Calculated properties

LaY3Ga4 (P4/mmm)
functional: HSE06
density of states within about 0.4 eV of the Fermi level: 0.371 states/eV per atom

IrPd3Ni4Si8 (Cm)
functional: optPBE-vdW
density of states within about 0.4 eV of the Fermi level: 0.301 states/eV per atom

VNi2Al (P4/mmm), Pd substituting for Ni, 1 in 16
functional: r2SCAN+rVV10
density of states within about 0.4 eV of the Fermi level: 0.849 states/eV per atom

La2InSi2 (P4/mbm), Bi replacing Si (Bi_Si), 1-in-12 replacement
functional: PBEsol
density of states within about 0.4 eV of the Fermi level: 0.475 states/eV per atom

Zr3MoRu2Si3 (Cm), neutral Si vacancy (V_Si) (next to 1 Mo, 2 Ru and 6 Zr), 27 atoms/cell
functional: PBEsol
density of states within about 0.4 eV of the Fermi level: 0.564 states/eV per atom

Mg3Y3PdAuCu (P3)
functional: r2SCAN+SOC
density of states within about 0.4 eV of the Fermi level: 0.716 states/eV per atom

Fe11Si5 (Pm-3m), Sn replacing Fe (Sn_Fe) (next to 8 Fe), 9.09% Sn-doped
functional: r2SCAN
density of states within about 0.4 eV of the Fermi level: 0.512 states/eV per atom
spin polarisation near the Fermi level: 36.79 %
net spin moment of the cell: 8.304 μB
largest spin moment on one atom: 2.970 μB

delta-elemental chromium
functional: HISS
density of states within about 0.4 eV of the Fermi level: 0.361 states/eV per atom

La3Ni2N3Sb2 (I4/mmm)
functional: HSE03
density of states within about 0.4 eV of the Fermi level: 0.206 states/eV per atom

PtPd3In4 (R3), neutral Pt vacancy (V_Pt), 32 atoms/cell
functional: HSE06
remark: doubtful
density of states within about 0.4 eV of the Fermi level: 0.244 states/eV per atom

Sc3HfPt12 (P4/mmm)
functional: LDA
density of states within about 0.4 eV of the Fermi level: 0.540 states/eV per atom

MgLa2CoC (P4/mmm), Si replacing C (Si_C), 1-in-6 replacement
functional: HISS
density of states within about 0.4 eV of the Fermi level: 0.512 states/eV per atom

NiB4 (R-3m), N replacing B (N_B) (7-fold site), 1-in-52 replacement
functional: AM05
density of states within about 0.4 eV of the Fermi level: 0.177 states/eV per atom

La3RhAl3Sn2 (P31m), Ge replacing Sn (Ge_Sn), 1-in-6 replacement
functional: HSE06
density of states within about 0.4 eV of the Fermi level: 0.310 states/eV per atom

Ti3V2CN4 (I4mm), neutral N vacancy (Vac_N) (site 2 of 4), 50 atoms/cell
functional: MGGAC
density of states within about 0.4 eV of the Fermi level: 0.449 states/eV per atom

MgZr2N (R3m), neutral O interstitial defect (O_i), 28 atoms/cell
functional: vdW-DF
density of states within about 0.4 eV of the Fermi level: 0.595 states/eV per atom